Computed values

crystal; space group; case; functional; remark; result; lab value
Ni3S2; R32; -; HSE03; -; density of states within about 0.2 eV of the Fermi level 0.340 states/eV per atom; -
silicon dioxide; P2₁/c, No. 14; +0.75% isotropic strain within the (100) plane; DFT (r2SCAN); -; "lattice constant a 8.592 Å; lattice constant b 5.037 Å; lattice constant c 10.10 Å; density 2.250 g/cm³; mean distance to the nearest neighbour 1.612 Å; shortest distance from O to its first shell of neighbours 1.611 Å"; unstrained SiO2 (hexagonal): density = 2650 kg/m³ (298 K)
TaIr₂Ga; I4/mmm, No. 139; -; DFT-LDA; -; "density of states within about 0.2 eV of the Fermi level 0.279 states/eV per atom; mean Fermi velocity 4.190 10⁵ m/s"; -
Sr2TlInBrCl5; P1; -; DFT (r2SCAN); -; "mean electronic relative permittivity 3.049; long-wavelength refractive index (mean over directions) 1.746"; -
MgCuSi; P4/nmm; -; DFT (r2SCAN); -; volume 15.6 Å³/atom; -
NiAg₄Cu₂; I4/mmm, No. 139; -; DFT (PBEsol); -; formation energy 0.23 eV/atom; -
thallous phosphate; P6₃, No. 173; -; DFT (r2SCAN); -; volume 20.0 Å³/atom; -
CdRh2Sn; Fm-3m; -; DFT (r2SCAN); -; lowest optical phonon at the zone centre (negative if imaginary) 134.5 cm⁻¹; -
A15 triniobium tin; Pm-3n, No. 223; -; DFT (PBEsol); -; "density 9.093 g/cm³; mean distance to the nearest neighbour 2.705 Å; lattice constant a 5.256 Å; mean distance from Sn to its 12 nearest neighbours 2.938 Å"; density = 8.92 g/cm³ (Cr3Si type, from X-ray cell, X-ray density), a = 5.293 Å (A15, 298 K, cubic, stoichiometric)
CdSiN₂; I-42d, No. 122; -; DFT (PBEsol); -; "lowest optical phonon at the zone centre (negative if imaginary) 124.9 cm⁻¹; mean electronic relative permittivity 5.806; long-wavelength refractive index (mean over directions) 2.410; birefringence (extraordinary less ordinary index) -0.070"; -
Zn₂GaPN₄; I-4, No. 82; +2% isotropic strain within the (001) plane; DFT (PBEsol); without LO-TO splitting; highest zone-center phonon frequency 851 cm-1; -
NaAlSbH; P6₃mc, No. 186; at the lattice parameters of NaAlAsH; GW (G0W0@HSE06); -; calculated band gap 2.08 eV; -